DFT-r2SCAN predicts that tetragonal LaNiSi [I41md, tetragonal] has a DOS near EF (about ±0.2 eV) of 0.743 states/eV per atom. SCAN gives the (110) facet of rutile tin dioxide (10.1 Å thin film) (remark: doubtful: it includes the strain energy of another functional's geometry) a specific surface energy of 1.43 J/m^2. When bulk SnSe2 (P-3m1) is measured, the band gap is 1.0 eV. DFT-PBE predicts that the (001) surface of SnSe2 [Fd-3m] (11.1 Å film) has a calculated E_gap of 0.25 eV. DFT-PBE predicts that the (001) facet of rock-salt yttrium antimonide [Fm-3m, cubic] (12.4 Å thin film) has a specific surface energy of 0.53 J/m^2. DFT-PBEsol predicts that the (111) facet of cubic cesium hexachloroiridate(IV) [Fm-3m, cubic] (5.8 Å thin film) has a calculated E_gap of 0.00 eV. DFT-PBEsol predicts that monoclinic Si8GeC7 [Pm, monoclinic] has a calculated E_gap of 0.00 eV. DFT-PBE gives the (11-20) facet of trigonal CdZn2Te3 [P3m1, trigonal] (4.5 Å thin film) a specific surface energy of 0.16 J/m^2. SCAN gives the point defect Vac_Sb (q = 0) in trigonal aluminum antimonide [P3m1, trigonal] (+1% biaxial (0001) strain, 36-atom supercell, Al-rich conditions) (remark: doubtful: it includes the strain energy of another functional's geometry) an energy of formation of 3.72 eV.